HSE06 ΔSCF on r2SCAN+rVV10 geometries predicts that an N atom (in C4H11N2, which has no bond to the surface; bonded to H and 2 C; donating an H bond to O; N-C 1.32 to 1.45 Å) of reacted N,N'-dimethylacetamidine (turned into C4H11N2 (with H from the slab, with no bond to the surface)) on hydroxylated α-cristobalite SiO$_{2}$(101) (single silanols, 4.9 OH/nm²) (coverage 0.61 per nm²) (remark: not checked against measurements; other products may be lower) has a core-level N 1s binding-energy shift (relative to N bonded to H and 2 C in gaseous HMe-amd) of 1.25 eV. ωB97M-V//ωB97X-D3(BJ) gives gaseous MoOF (name: fluorooxomolybdenum) (remark: not checked against measurements) a VIE of 8.54 eV, an AIE of 8.39 eV, an electron affinity (vertical) of 1.33 eV, an AEA of 1.38 eV and an anion vertical electron detachment energy (VEDE) of 1.42 eV. ωB97M-V/C-PCM//B3LYP-D4 predicts that the aqueous cleavage of the Si-O bond of Si(CH3)3-OSi(OH)3 (a cluster model of a silylated oxide or low-k film) by HF (3 further explicit waters, etchant at 1 mol/L, associative path) (remark: this method missed its lab check; in ωB97M-V/SMD it lies below a neighboring minimum, so is no barrier from that side) has a Gibbs activation energy ΔG‡ of TS1 measured from the separate reactants (2 H transfers with formation of the Si-F bond, 25 °C) of 117.7 kJ/mol and a ΔG(TS2, Si–O cleavage + 2 H transfers) vs. separated reactants at 25 °C of 116.9 kJ/mol. a mean-field microkinetic model on r2SCAN+rVV10//rev-vdW-DF2 (worse than guessing on published processes) predicts that thermal ALD of Mo on Mo(111) from MoOCl4, then NH3 (doses: 10 Pa for 2 s then 100 Pa for 10 s, with 5 s purges) (remark: this model missed its lab check; saturation is unsure, as dense layers rebuild the surface; no growth of Mo, with solid MoCl2 favoured; that may be false, as this functional puts deposition too far uphill) has a net Mo deposition per ALD cycle at 100 °C of 0.00 atoms/nm². ωB97M-V/SMD//B3LYP-D4 predicts that the aqueous cleavage of the Si-O bond of Si(OH)3-OAl(OH)3⁻ (a cluster model of a silicate of Al) by HF with H3O⁺ (3 further explicit waters, etchant at 1 mol/L, its parts already together, associative path) (remark: this method missed its lab check; the change with temperature is unreliable; the metal has fewer neighbors than in many solids, so may react far more easily than its film; the metal may hold too few waters; forms with a further bridge, which can be much lower, were left out) has a Gibbs free energy barrier at 80 °C (largest rise from the reactants or any preceding minimum) of 51.2 kJ/mol and a log10(k$_{Eyring}$/s⁻¹) per bond at 80 °C with 1 mol/L pre-associated etchant of 5.3. B3LYP-D4/C-PCM with no outer waters predicts that [Co(NH$_{3}$)$_{5}$(H$_{2}$O)]²⁺(aq) (octahedral, quartet) has a highest harmonic vibrational frequency of 3837 cm-1. r2SCAN on HSE06 geometries predicts that a nearest-neighbor V$_\text{Si}$–V$_\text{N}$ pair in β-silicon nitride (charge +1, spin 1, on the N site with 3 Si at a mean 1.73 Å, about C1 symmetry, nucleus: Si with 4 N at 1.71 to 1.74 Å, 3.25 Å from the atom with the most spin, mean of 2 alike) (remark: the isotropic part lacks core polarization) has a ²⁹Si a$_{iso}$ of 14.9 MHz and a b(²⁹Si) (A∥ = a + 2b) of -0.57 MHz. r2SCAN-D4//PBE0-D3(BJ) predicts that the gas-phase reaction SnH3Cl → SnH2 + HCl (remark: not checked against measurements) has a reaction enthalpy change, ΔH$_{rxn}$ (298 K) of 172.6 kJ/mol. r2SCAN with spin–orbit coupling predicts that In$_{3}$Pd$_{5}$ (#55) (r2SCAN structure, axes c < a < b) has a ballistic-limit conductance per cross-sectional area, current crossing the (001) plane of 0.498 ×10¹⁵ S/m², a ballistic-limit conductance per cross-sectional area, current crossing the (100) plane of 0.455 ×10¹⁵ S/m², a ballistic-limit conductance per cross-sectional area, current crossing the (010) plane of 0.450 ×10¹⁵ S/m², a ballistic-limit conductance per cross-sectional area, current crossing the (110) plane of 0.441 ×10¹⁵ S/m², a ballistic-limit conductance per cross-sectional area, current crossing the (101) plane of 0.480 ×10¹⁵ S/m² and a ballistic-limit conductance per cross-sectional area, current crossing the (011) plane of 0.497 ×10¹⁵ S/m². rev-vdW-DF2 gives CHCCHC(ads) on Ru(10$\bar{1}$5) a shortest C-Ru distance (adsorbate C, surface Ru) of 2.00 Å, a longest intra-adsorbate C-C bond length of 1.45 Å and a longest intra-adsorbate C-H bond length of 1.11 Å. PBE0-D3(BJ) predicts that the gas-phase reaction Al(C2H5)2Br → AlH(C2H5)Br + C2H4 (remark: the same calculation in ωB97M-V missed its lab check on main-group barriers; the saddle lies below the separated products) has an enthalpy barrier at 298 K for one step of 131.7 kJ/mol and a ΔS‡(298 K, 1 bar), single step of -12 J/(mol K). RPBE//r2SCAN+rVV10 gives the etch step *WO2Cl + *Cl → WO2Cl2(g) (the W is an adatom, and takes Cl from the terrace) on W(110) with 5.3 Cl per nm² on its terrace (1.13 nm² cell) (remark: not checked against measurements) a ΔE$_{rxn}$ including desorption of the products of 2.11 eV, a reaction energy to the adsorbed products, before desorption of 0.98 eV, a reaction energy of the product desorption step of 1.13 eV, an energy change to the adsorbed product in its lowest-energy binding mode found of -0.26 eV and a ΔE$_{des}$ of the volatile product from its most stable adsorbed configuration located of 2.37 eV.